Relaxed structures from a DFT study of Co substituting for Cu at the coincidence interface of Al-terminated θ-CuAl2(001) with N-terminated WC-type TaN(0001)

They can include metastable forms and reference structures, such as a clean host or a free molecule. Learned potentials proposed many of the starting structures, and made any amorphous part.

A periodic cell (Al70CoCu34N60Ta45), relaxed in r2SCAN with the first 48 atoms held:
210
Lattice="6.0007 6.0007 0 -12.0015 6.0007 0 1.5852 -1.3009 23.6396" pbc="T T T"
Al -7.888 7.92 0.048
Al -6.101 5.564 0.121
Cu -2.649 1.955 0.207
Cu -4.348 3.861 0.344
Cu -5.014 10.534 0.313
Cu 1.982 3.506 0.373
Ta 2.414 3.296 19.545
Ta -8.792 6.501 19.523
Ta 0.441 1.294 19.583
Ta -2.379 2.1 19.61
Ta -5.167 2.895 19.628
Ta -8.007 3.704 19.608
Ta -0.363 4.107 19.622
Ta 4.445 5.267 19.611
Ta -6.003 5.741 19.588
Ta 1.62 6.073 19.624
Ta -3.972 7.672 19.572
Ta -6.811 8.509 19.629
Ta -4.737 10.483 19.587
Ta -3.17 4.881 19.679
Ta -1.151 6.881 19.659
N 3.539 2.09 20.931
N -4.884 4.519 20.934
N -5.588 7.357 20.91
N 1.65 0.088 20.95
N -1.157 0.886 21.026
N -3.944 1.644 20.988
N 0.851 2.896 20.973
N -1.916 3.66 20.967
N 5.71 4.121 21.015
N 2.834 4.846 21.013
N -7.643 5.353 20.952
N 0.045 5.705 20.963
N -2.757 6.54 20.968
N -3.585 9.213 20.992
N -0.752 8.518 21.182
Al 0.135 -0.305 21.998
Al -0.708 2.571 22.012
Al -6.489 4.3 21.966
Al 3.184 6.413 22.008
Al -2.411 8.03 22.04
Al -5.239 8.851 21.987
Al 2.431 3.262 22.124
Cu -4.394 6.072 22.137
Al -8.789 6.513 22.086
Al 0.871 7.958 22.419
Cu -2.256 4.601 22.759
Al 0.235 5.35 22.809
Cu -0.274 2.61 0.228
Cu 0.586 7.7 0.606
Cu 4.348 4.396 0.702
Cu -1.96 4.691 0.669
Cu -8.518 5.188 0.715
Cu -5.379 7.994 0.736
Al -10.374 6.839 1.03
Al 2.297 5.919 1.394
Al -3.905 6.047 1.705
Al -3.26 8.958 1.675
Al -1.064 0.727 1.796
Al -1.283 6.957 2.05
Al -5.957 3.809 2.232
Al 0.166 4.255 2.151
Al -3.079 2.763 2.326
Al -7.158 6.759 2.31
Al -8.9 8.757 2.42
Al -5.946 9.92 2.432
Cu 0.829 1.92 3.081
Cu -8.098 4.653 3.141
Cu -2.108 4.869 3.132
Cu 0.858 7.61 3.145
Cu 3.924 4.876 3.198
Cu -5.067 7.72 3.18
Al -9.206 6.771 4.333
Al -1.141 2.761 4.38
Al -4.241 3.839 4.449
Al 5.936 5.809 4.441
Al -3.078 6.837 4.399
Al 2.914 6.802 4.399
Al -4.138 9.823 4.415
Al -6.084 5.704 4.513
Al -7.232 8.694 4.526
Al -1.17 8.701 4.478
Al 1.815 3.859 4.595
Al -0.081 5.725 4.551
Cu -8.185 4.833 5.548
Cu -2.151 4.796 5.532
Cu -5.116 7.808 5.566
Cu 0.865 1.779 5.657
Cu 3.901 4.828 5.669
Cu 0.858 7.754 5.661
Al -3.075 2.789 6.585
Al -4.191 5.735 6.692
Al -1.186 0.856 6.774
Al -0.112 3.731 6.824
Al -6.188 3.847 6.763
Al 1.908 5.663 6.832
Al -10.225 5.792 6.779
Al -1.227 6.785 6.816
Al -7.166 6.905 6.814
Al -3.116 8.801 6.76
Al -6.233 9.735 6.808
Al 2.908 2.826 6.941
Cu -2.092 4.699 8.005
Cu -8.238 4.818 7.978
Cu -5.056 7.837 8.018
Al 0.956 7.768 8.215
Cu -4.359 4.056 8.658
Al 4.14 5.032 8.81
Al 0.487 1.43 8.902
Al -2.299 2.187 9.003
Al -5.057 10.489 8.975
Al -6.134 5.811 9.087
Al -3.317 6.49 9.11
Al -8.815 6.9 9.06
Co -7.095 8.67 9.077
Cu -6.738 3.236 9.194
Cu 2.313 3.267 9.301
Cu -0.203 3.909 9.323
Cu 1.779 5.832 9.319
Cu -0.874 6.569 9.322
Cu -3.196 8.963 9.288
Al -5.204 8.884 11.125
Al 4.031 3.642 11.18
Al -9.186 4.884 11.152
Al 5.983 5.725 11.208
Al -7.197 6.938 11.217
Al -2.249 7.987 11.23
Al 2.002 1.694 11.288
Al -0.84 2.548 11.297
Al -6.314 4.11 11.337
Al 1.238 4.462 11.281
Al -1.525 5.2 11.256
Al 3.165 6.537 11.256
Al 0.51 7.24 11.253
Al -4.391 6.018 11.366
N -1.187 0.891 12.304
N 2.852 4.861 12.34
N -7.602 5.284 12.298
N -10.391 6.078 12.315
N -5.569 7.314 12.286
N -8.378 8.078 12.342
N -0.746 8.464 12.342
N -3.573 9.281 12.317
N -6.376 10.095 12.291
N 0.828 2.866 12.367
N -1.919 3.708 12.405
N -4.829 4.533 12.415
N 0.044 5.667 12.388
N -2.75 6.469 12.353
N 2.009 7.623 12.392
Ta 0.414 1.282 13.804
Ta -2.397 2.103 13.772
Ta -5.156 2.885 13.779
Ta 2.433 3.28 13.808
Ta -0.366 4.083 13.833
Ta -3.173 4.869 13.785
Ta 4.423 5.288 13.791
Ta -5.99 5.699 13.806
Ta 1.632 6.075 13.824
Ta -8.783 6.479 13.787
Ta -1.166 6.879 13.824
Ta -3.97 7.696 13.789
Ta -6.772 8.494 13.783
Ta -1.981 9.683 13.789
Ta -4.778 10.485 13.774
N 1.618 0.083 15.223
N -1.186 0.891 15.235
N -3.978 1.691 15.241
N 3.628 2.087 15.224
N 0.824 2.882 15.245
N -1.982 3.691 15.246
N 5.626 4.09 15.223
N -4.779 4.492 15.236
N 2.833 4.888 15.243
N -7.584 5.284 15.23
N -2.776 6.485 15.246
N -5.575 7.299 15.23
N -0.772 8.492 15.243
N -3.576 9.289 15.225
N 0.021 5.694 15.268
Ta 0.42 1.286 16.688
Ta -2.377 2.09 16.702
Ta -5.175 2.89 16.709
Ta 2.427 3.289 16.685
Ta -7.969 3.682 16.695
Ta -0.377 4.09 16.715
Ta -3.175 4.888 16.717
Ta 4.43 5.29 16.695
Ta -5.973 5.689 16.694
Ta 1.627 6.092 16.713
Ta -8.775 6.485 16.671
Ta -1.172 6.889 16.722
Ta -3.97 7.683 16.691
Ta -6.772 8.491 16.689
Ta -4.774 10.485 16.683
N 1.614 0.091 18.1
N -1.178 0.889 18.123
N -3.979 1.698 18.145
N 3.623 2.098 18.097
N 0.82 2.888 18.112
N 5.628 4.092 18.126
N 2.835 4.897 18.124
N -7.581 5.292 18.11
N 0.024 5.699 18.15
N -5.59 7.306 18.111
N -0.773 8.498 18.147
N -3.572 9.289 18.114
N -1.984 3.695 18.152
N -4.779 4.496 18.15
N -2.766 6.476 18.151

A periodic cell (Al70CoCu34N60Ta45, net moment 0.5 μB), relaxed in r2SCAN with the first 48 atoms held:
210
Lattice="6.0007 6.0007 0 -12.0015 6.0007 0 1.5852 -1.3009 23.6396" pbc="T T T"
Al -7.888 7.92 0.048
Al -6.101 5.564 0.121
Cu -2.649 1.955 0.207
Cu -4.348 3.861 0.344
Cu -5.014 10.534 0.313
Cu 1.982 3.506 0.373
Ta 2.414 3.296 19.545
Ta -8.792 6.501 19.523
Ta 0.441 1.294 19.583
Ta -2.379 2.1 19.61
Ta -5.167 2.895 19.628
Ta -8.007 3.704 19.608
Ta -0.363 4.107 19.622
Ta 4.445 5.267 19.611
Ta -6.003 5.741 19.588
Ta 1.62 6.073 19.624
Ta -3.972 7.672 19.572
Ta -6.811 8.509 19.629
Ta -4.737 10.483 19.587
Ta -3.17 4.881 19.679
Ta -1.151 6.881 19.659
N 3.539 2.09 20.931
N -4.884 4.519 20.934
N -5.588 7.357 20.91
N 1.65 0.088 20.95
N -1.157 0.886 21.026
N -3.944 1.644 20.988
N 0.851 2.896 20.973
N -1.916 3.66 20.967
N 5.71 4.121 21.015
N 2.834 4.846 21.013
N -7.643 5.353 20.952
N 0.045 5.705 20.963
N -2.757 6.54 20.968
N -3.585 9.213 20.992
N -0.752 8.518 21.182
Al 0.135 -0.305 21.998
Al -0.708 2.571 22.012
Al -6.489 4.3 21.966
Al 3.184 6.413 22.008
Al -2.411 8.03 22.04
Al -5.239 8.851 21.987
Al 2.431 3.262 22.124
Cu -4.394 6.072 22.137
Al -8.789 6.513 22.086
Al 0.871 7.958 22.419
Cu -2.256 4.601 22.759
Al 0.235 5.35 22.809
Cu -0.27 2.6 0.239
Cu 0.579 7.696 0.609
Cu 4.336 4.395 0.701
Cu -1.966 4.688 0.669
Cu -8.521 5.16 0.706
Cu -5.395 7.983 0.743
Al -10.369 6.826 1.023
Al 2.288 5.916 1.393
Al -3.914 6.04 1.709
Al -3.275 8.931 1.661
Al -1.079 0.713 1.792
Al 0.15 4.261 2.148
Al -1.301 6.945 2.053
Al -5.979 3.782 2.224
Al -3.115 2.738 2.327
Al -7.182 6.729 2.308
Al -8.906 8.742 2.419
Al -5.979 9.884 2.429
Cu 0.804 1.912 3.053
Cu -8.123 4.613 3.134
Cu -2.14 4.852 3.13
Cu 3.901 4.861 3.209
Cu 0.83 7.587 3.158
Cu -5.096 7.693 3.187
Al -9.247 6.711 4.274
Al -1.181 2.739 4.357
Al 5.903 5.782 4.43
Al -3.109 6.809 4.414
Al 2.879 6.773 4.419
Al -4.163 9.785 4.41
Al -4.278 3.8 4.457
Al -6.119 5.652 4.511
Al -1.193 8.674 4.493
Al 1.782 3.853 4.575
Al -0.118 5.704 4.558
Al -7.286 8.661 4.559
Cu -2.186 4.762 5.526
Cu 0.821 1.761 5.608
Cu -8.212 4.778 5.553
Cu -5.162 7.771 5.56
Cu 3.871 4.786 5.699
Cu 0.824 7.722 5.681
Al -3.123 2.762 6.594
Al -4.252 5.662 6.693
Al -10.221 5.806 6.717
Al -1.209 0.854 6.751
Al -0.162 3.701 6.804
Al -7.226 6.82 6.78
Al -1.269 6.765 6.827
Al -3.169 8.758 6.78
Al -6.187 9.763 6.794
Al 2.812 2.756 6.888
Al -6.269 3.764 6.855
Al 1.865 5.63 6.858
Cu -2.143 4.667 7.993
Cu -8.316 4.766 8.023
Cu -5.14 7.74 7.982
Al 0.893 7.747 8.262
Cu -4.368 3.984 8.714
Al 4.181 5.145 8.836
Al 0.483 1.514 8.897
Al -2.31 2.178 9.001
Al -8.857 6.899 9.023
Al -4.981 10.62 8.958
Al -6.185 5.624 9.072
Al -3.359 6.462 9.083
Cu -7.022 8.715 9.155
Co -0.805 9.136 9.248
Cu 2.364 3.292 9.289
Cu -0.21 3.957 9.307
Cu 1.807 5.829 9.325
Cu -0.914 6.506 9.322
Cu -3.314 8.909 9.296
Al -9.135 4.858 11.143
Al 4.007 3.691 11.23
Al 5.993 5.75 11.2
Al -7.178 6.914 11.226
Al 0.522 7.285 11.211
Al -2.203 7.995 11.19
Al -5.159 8.909 11.176
Al 2.006 1.71 11.277
Al -0.825 2.55 11.284
Al -6.288 4.055 11.301
Al 1.236 4.485 11.274
Al -1.526 5.208 11.281
Al 3.165 6.554 11.267
Al -4.385 6.025 11.361
N -1.181 0.899 12.306
N -7.586 5.283 12.293
N -10.374 6.085 12.301
N -2.744 6.484 12.343
N -5.561 7.32 12.279
N -8.364 8.086 12.329
N -3.562 9.293 12.325
N -6.367 10.104 12.287
N 0.837 2.879 12.361
N -1.911 3.708 12.4
N -4.827 4.537 12.409
N 2.852 4.876 12.351
N 0.052 5.684 12.38
N 2.011 7.633 12.393
N -0.744 8.462 12.38
Ta 0.422 1.291 13.8
Ta -2.39 2.11 13.772
Ta -5.15 2.89 13.783
Ta 2.438 3.287 13.81
Ta -0.36 4.09 13.829
Ta -3.169 4.875 13.781
Ta 4.431 5.298 13.795
Ta -5.983 5.702 13.8
Ta 1.635 6.084 13.823
Ta -8.776 6.486 13.781
Ta -1.16 6.885 13.825
Ta -3.962 7.7 13.787
Ta -6.765 8.5 13.783
Ta -1.972 9.687 13.789
Ta -4.77 10.496 13.773
N 1.624 0.089 15.22
N -1.179 0.897 15.234
N -3.973 1.697 15.242
N 3.634 2.092 15.222
N 0.828 2.887 15.243
N -1.977 3.696 15.244
N 5.631 4.096 15.223
N -4.774 4.497 15.235
N 2.837 4.893 15.243
N -7.579 5.289 15.228
N -2.773 6.49 15.244
N -5.57 7.303 15.228
N -0.767 8.495 15.246
N -3.572 9.295 15.224
N 0.025 5.699 15.267
Ta 0.424 1.289 16.687
Ta -2.373 2.094 16.702
Ta -5.171 2.894 16.71
Ta 2.431 3.293 16.685
Ta -7.966 3.686 16.694
Ta -0.374 4.093 16.714
Ta -3.172 4.891 16.716
Ta 4.434 5.294 16.696
Ta -5.97 5.693 16.692
Ta 1.631 6.096 16.713
Ta -8.772 6.489 16.669
Ta -1.169 6.892 16.722
Ta -3.967 7.686 16.69
Ta -6.768 8.494 16.688
Ta -4.77 10.488 16.683
N 1.616 0.093 18.099
N -1.175 0.891 18.123
N -3.977 1.7 18.145
N 3.625 2.1 18.096
N 0.821 2.89 18.112
N 5.63 4.094 18.126
N 2.837 4.899 18.124
N -7.579 5.294 18.109
N 0.026 5.701 18.15
N -5.588 7.308 18.11
N -0.772 8.5 18.148
N -3.57 9.29 18.114
N -1.982 3.697 18.151
N -4.777 4.498 18.15
N -2.765 6.478 18.151

A periodic cell (Al70CoCu34N60Ta45), relaxed in r2SCAN with the first 48 atoms held:
210
Lattice="6.0007 6.0007 0 -12.0015 6.0007 0 1.5852 -1.3009 23.6396" pbc="T T T"
Al -7.888 7.92 0.048
Al -6.101 5.564 0.121
Cu -2.649 1.955 0.207
Cu -4.348 3.861 0.344
Cu -5.014 10.534 0.313
Cu 1.982 3.506 0.373
Ta 2.414 3.296 19.545
Ta -8.792 6.501 19.523
Ta 0.441 1.294 19.583
Ta -2.379 2.1 19.61
Ta -5.167 2.895 19.628
Ta -8.007 3.704 19.608
Ta -0.363 4.107 19.622
Ta 4.445 5.267 19.611
Ta -6.003 5.741 19.588
Ta 1.62 6.073 19.624
Ta -3.972 7.672 19.572
Ta -6.811 8.509 19.629
Ta -4.737 10.483 19.587
Ta -3.17 4.881 19.679
Ta -1.151 6.881 19.659
N 3.539 2.09 20.931
N -4.884 4.519 20.934
N -5.588 7.357 20.91
N 1.65 0.088 20.95
N -1.157 0.886 21.026
N -3.944 1.644 20.988
N 0.851 2.896 20.973
N -1.916 3.66 20.967
N 5.71 4.121 21.015
N 2.834 4.846 21.013
N -7.643 5.353 20.952
N 0.045 5.705 20.963
N -2.757 6.54 20.968
N -3.585 9.213 20.992
N -0.752 8.518 21.182
Al 0.135 -0.305 21.998
Al -0.708 2.571 22.012
Al -6.489 4.3 21.966
Al 3.184 6.413 22.008
Al -2.411 8.03 22.04
Al -5.239 8.851 21.987
Al 2.431 3.262 22.124
Cu -4.394 6.072 22.137
Al -8.789 6.513 22.086
Al 0.871 7.958 22.419
Cu -2.256 4.601 22.759
Al 0.235 5.35 22.809
Cu -0.267 2.598 0.239
Cu 0.573 7.702 0.595
Cu 4.34 4.387 0.701
Cu -1.971 4.694 0.66
Cu -8.513 5.16 0.712
Cu -5.394 7.99 0.744
Al -10.359 6.828 1.028
Al 2.293 5.921 1.386
Al -3.923 6.04 1.714
Al -3.279 8.944 1.681
Al -1.06 0.696 1.768
Al -1.3 6.957 2.039
Al 0.156 4.268 2.132
Al -5.995 3.792 2.205
Al -3.073 2.745 2.324
Al -7.169 6.739 2.311
Al -8.901 8.75 2.421
Al -5.973 9.902 2.436
Cu 0.8 1.925 3.046
Cu -8.116 4.635 3.14
Cu -2.125 4.872 3.111
Cu 0.846 7.611 3.122
Cu 3.905 4.874 3.206
Cu -5.088 7.711 3.188
Al -9.249 6.733 4.277
Al -1.175 2.762 4.373
Al -4.252 3.824 4.408
Al 5.899 5.803 4.447
Al -3.094 6.834 4.404
Al 2.886 6.801 4.414
Al -4.157 9.808 4.417
Al -6.095 5.67 4.502
Al -0.097 5.726 4.518
Al -1.181 8.692 4.479
Al 1.791 3.869 4.571
Al -7.282 8.683 4.563
Cu -8.191 4.802 5.549
Cu -2.154 4.797 5.501
Cu 0.815 1.785 5.614
Cu 0.832 7.733 5.637
Cu -5.151 7.786 5.567
Cu 3.874 4.82 5.696
Al -3.194 2.879 6.621
Al -4.21 5.676 6.675
Al -10.225 5.828 6.709
Al -1.273 0.933 6.762
Al -0.136 3.742 6.802
Al -6.177 3.814 6.784
Al 1.882 5.681 6.85
Al -1.211 6.774 6.81
Al -7.222 6.863 6.781
Al -3.138 8.768 6.76
Al -6.188 9.799 6.787
Al 2.812 2.783 6.889
Cu -2.097 4.721 7.977
Cu -8.303 4.794 7.982
Cu -5.107 7.806 7.983
Al 0.948 7.802 8.268
Co -4.439 4.073 8.491
Al 0.442 1.504 8.891
Al 4.168 5.194 8.85
Al -8.854 6.893 9.026
Al -4.949 10.604 8.954
Al -2.411 2.375 9.051
Al -6.131 5.698 9.062
Al -3.381 6.405 9.094
Cu -7.019 8.731 9.15
Cu -0.816 9.204 9.215
Cu 2.362 3.289 9.289
Cu -0.209 3.961 9.313
Cu 1.759 5.829 9.323
Cu -0.914 6.579 9.322
Cu -3.266 8.891 9.283
Al 4.005 3.689 11.228
Al -9.169 4.871 11.158
Al 5.982 5.743 11.192
Al -7.178 6.908 11.221
Al 0.515 7.233 11.249
Al -2.233 7.968 11.21
Al -5.161 8.902 11.165
Al 2.006 1.708 11.273
Al -0.831 2.55 11.286
Al -6.3 4.098 11.333
Al 1.242 4.469 11.278
Al -1.528 5.203 11.262
Al 3.167 6.559 11.25
Al -4.386 6.016 11.369
N -1.184 0.898 12.307
N -7.597 5.282 12.298
N -10.381 6.085 12.302
N -5.564 7.318 12.285
N -8.366 8.082 12.331
N -0.743 8.465 12.343
N -3.567 9.289 12.327
N -6.37 10.101 12.289
N 0.835 2.874 12.362
N -1.913 3.71 12.406
N -4.827 4.536 12.42
N 2.85 4.875 12.351
N 0.046 5.671 12.389
N -2.749 6.475 12.358
N 2.01 7.628 12.396
Ta 0.419 1.288 13.8
Ta -2.393 2.107 13.773
Ta -5.153 2.887 13.781
Ta 2.436 3.284 13.81
Ta -0.363 4.087 13.833
Ta -3.17 4.872 13.787
Ta 4.428 5.296 13.794
Ta -5.987 5.702 13.808
Ta 1.635 6.079 13.826
Ta -8.779 6.485 13.784
Ta -1.163 6.883 13.826
Ta -3.966 7.698 13.792
Ta -6.768 8.498 13.784
Ta -1.977 9.685 13.79
Ta -4.775 10.494 13.775
N 1.622 0.088 15.221
N -1.182 0.896 15.235
N -3.976 1.695 15.243
N 3.631 2.091 15.223
N 0.827 2.885 15.245
N -1.979 3.694 15.246
N 5.628 4.095 15.224
N -4.777 4.495 15.237
N 2.836 4.892 15.244
N -7.583 5.287 15.23
N -2.774 6.488 15.247
N -5.573 7.303 15.231
N -0.769 8.494 15.244
N -3.574 9.293 15.226
N 0.024 5.698 15.269
Ta 0.423 1.288 16.687
Ta -2.374 2.092 16.703
Ta -5.173 2.893 16.71
Ta 2.429 3.292 16.686
Ta -7.967 3.684 16.695
Ta -0.376 4.092 16.715
Ta -3.174 4.89 16.718
Ta 4.432 5.293 16.697
Ta -5.971 5.691 16.694
Ta 1.629 6.095 16.714
Ta -8.774 6.487 16.67
Ta -1.17 6.891 16.723
Ta -3.969 7.685 16.692
Ta -6.77 8.493 16.689
Ta -4.772 10.487 16.683
N 1.615 0.093 18.099
N -1.176 0.891 18.123
N -3.978 1.7 18.145
N 3.624 2.099 18.097
N 0.821 2.889 18.112
N 5.629 4.094 18.126
N 2.836 4.898 18.124
N -7.58 5.293 18.11
N -5.589 7.308 18.111
N -0.773 8.499 18.148
N -3.571 9.29 18.114
N -1.982 3.697 18.152
N -4.778 4.497 18.151
N 0.024 5.7 18.15
N -2.766 6.478 18.152

A slab (Al70CoCu34N60Ta45), relaxed in r2SCAN with the first 48 atoms held:
210
Lattice="6.0007 6.0007 0 -12.0015 6.0007 0 0 0 35.67" pbc="T T F"
Ta 0.441 1.294 13.439
Ta 2.414 3.296 13.401
Ta -6.003 5.741 13.444
Ta -8.792 6.501 13.379
Ta -3.972 7.672 13.428
Ta -4.737 10.483 13.443
Ta -2.379 2.1 13.466
Ta -5.167 2.895 13.484
Ta -0.363 4.107 13.478
Ta -3.17 4.881 13.535
Ta 4.445 5.267 13.467
Ta 1.62 6.073 13.479
Ta -1.151 6.881 13.515
Ta -6.811 8.509 13.485
Ta -2.006 9.705 13.464
N 0.851 2.896 14.829
N -1.916 3.66 14.823
N -4.884 4.519 14.79
N -7.643 5.353 14.808
N 0.045 5.705 14.819
N -10.351 6.089 14.806
N -2.757 6.54 14.824
N -5.588 7.357 14.766
N 2.057 7.645 14.844
N -8.462 8.091 14.787
N -3.585 9.213 14.848
N -1.157 0.886 14.882
N 2.834 4.846 14.869
N -6.291 10.122 14.871
N -0.752 8.518 15.038
Al -6.489 4.3 15.822
Al -5.239 8.851 15.843
Al -0.708 2.571 15.868
Al 3.184 6.413 15.864
Al -8.789 6.513 15.942
Al -2.411 8.03 15.896
Al -5.866 11.696 15.854
Al 2.431 3.262 15.98
Cu -4.394 6.072 15.993
Al 0.871 7.958 16.275
Cu -2.256 4.601 16.615
Al 0.235 5.35 16.665
Al -6.303 6.619 17.544
Al -4.516 4.263 17.617
Cu -1.063 0.654 17.703
Cu -2.762 2.56 17.84
Cu -3.429 9.233 17.809
Cu -8.434 8.206 17.868
N -1.25 0.968 6.515
N 0.751 2.969 6.51
N -2.046 3.766 6.535
N -4.841 4.563 6.535
N 2.753 4.971 6.513
N -7.643 5.363 6.508
N -0.045 5.766 6.534
N -10.449 6.167 6.499
N -2.842 6.563 6.536
N -5.645 7.365 6.512
N 1.956 7.767 6.533
N -8.447 8.169 6.498
N -0.841 8.562 6.533
N -3.644 9.365 6.512
N -6.45 10.17 6.506
Ta 0.403 1.315 7.564
Ta -2.394 2.114 7.592
Ta -5.192 2.912 7.6
Ta 2.405 3.317 7.561
Ta -0.393 4.114 7.589
Ta -3.191 4.912 7.605
Ta 4.405 5.317 7.573
Ta -5.994 5.714 7.578
Ta 1.607 6.115 7.591
Ta -8.796 6.516 7.553
Ta -1.191 6.912 7.602
Ta -3.994 7.715 7.578
Ta -6.795 8.516 7.566
Ta -1.992 9.714 7.578
Ta -4.796 10.515 7.564
N -1.177 0.893 9.141
N 0.822 2.896 9.135
N 2.827 4.899 9.14
N -7.568 5.285 9.136
N -10.377 6.09 9.124
N -5.571 7.291 9.14
N -8.372 8.095 9.125
N -3.567 9.287 9.14
N -6.373 10.092 9.134
N -1.975 3.694 9.162
N -4.768 4.488 9.163
N 0.027 5.695 9.161
N -2.766 6.486 9.165
N 2.027 7.694 9.161
N -0.768 8.487 9.162
Ta 0.423 1.292 10.541
Ta 2.426 3.294 10.535
Ta -8.775 6.49 10.525
Ta -6.774 8.494 10.546
Ta -4.773 10.489 10.542
Ta -2.374 2.093 10.571
Ta -5.172 2.892 10.581
Ta -0.375 4.093 10.568
Ta -3.172 4.889 10.588
Ta 4.429 5.293 10.554
Ta -5.972 5.692 10.555
Ta 1.628 6.094 10.569
Ta -1.17 6.891 10.585
Ta -3.97 7.686 10.554
Ta -1.968 9.687 10.557
N -1.175 0.89 11.993
N 0.82 2.891 11.978
N -1.98 3.698 12.025
N -4.779 4.498 12.026
N 2.834 4.899 11.992
N -7.58 5.293 11.98
N 0.025 5.701 12.019
N -10.387 6.095 11.968
N -2.763 6.479 12.026
N -5.59 7.309 11.982
N 2.022 7.699 12.018
N -8.379 8.102 11.964
N -0.774 8.499 12.023
N -3.571 9.29 11.986
N -6.373 10.095 11.997
Cu -10.688 7.275 17.71
Cu 2.151 6.404 18.074
Cu -0.387 3.388 18.169
Cu -6.941 3.856 18.227
Cu -6.061 9.088 18.195
Cu -3.791 6.673 18.252
Al -8.802 5.528 18.523
Al 3.864 4.607 18.869
Al -2.336 4.717 19.234
Al -1.693 7.633 19.235
Al -5.498 11.42 19.328
Al 0.301 5.635 19.526
Al 1.737 2.906 19.605
Al -4.44 2.52 19.703
Al -1.475 1.488 19.805
Al -5.589 5.412 19.823
Al -7.33 7.425 19.909
Al -4.352 8.58 19.929
Cu -0.512 3.568 20.64
Cu 2.441 6.35 20.572
Cu -9.595 6.586 20.6
Cu -6.551 3.334 20.707
Cu -3.505 6.372 20.724
Cu -6.495 9.538 20.683
Al -7.613 5.413 21.846
Al 4.471 5.478 21.78
Al 0.435 1.475 21.876
Al -2.649 2.582 21.887
Al 1.523 4.429 21.929
Al -1.486 5.518 21.917
Al 0.418 7.37 21.947
Al -4.457 10.443 21.915
Al -4.54 4.344 22.034
Al -5.648 7.343 22.009
Al -2.546 8.422 21.96
Al -8.636 8.531 22.028
Cu -0.527 3.487 23.053
Cu -3.526 6.421 23.141
Cu 2.461 6.453 23.077
Cu -6.59 3.378 23.182
Cu -9.616 6.432 23.199
Cu -6.544 9.466 23.18
Al -5.853 11.671 23.976
Al -1.66 1.622 24.072
Al -8.622 4.366 24.204
Al 3.383 4.351 24.222
Al 0.523 5.392 24.181
Al -4.516 8.453 24.179
Al -4.607 2.425 24.347
Al -2.576 4.422 24.264
Al -5.676 5.495 24.257
Al -7.596 7.408 24.267
Al -1.497 7.251 24.439
Al 1.458 2.393 24.532
Cu -0.504 3.539 25.607
Cu -3.672 6.476 25.576
Cu -0.768 9.295 25.651
Al -10.024 6.006 25.898
Al 2.6 6.453 25.895
Al -6.212 9.887 25.911
Cu -2.801 2.778 26.102
Cu -5.917 7.409 26.213
Al -0.639 1.007 26.303
Cu 1.915 4.224 26.301
Cu 0.067 5.999 26.44
Cu -8.273 8.48 26.424
Al -4.77 4.429 26.538
Al -7.465 5.501 26.502
Al -3.528 9.195 26.566
Co 1.355 1.964 27.064
Al -2.169 4.975 27.12
Cu -1.893 7.479 27.079
Cu 1.174 8.02 27.404
Al 4.343 5.109 27.928
Al -0.011 3.706 28.081
Al -4.121 6.718 28.063
Al -0.751 9.312 28.253
Al -9.12 6.553 28.39
Al -2.461 1.944 28.51
Al -6.68 8.428 28.481
Al -4.98 10.462 28.543
Al 2.651 3.229 28.649
Al 1.808 5.78 28.552
Al 0.099 0.994 28.813
Al -0.666 6.445 28.921
Al -6.467 5.788 29.004
Al -4.151 4.04 29.091
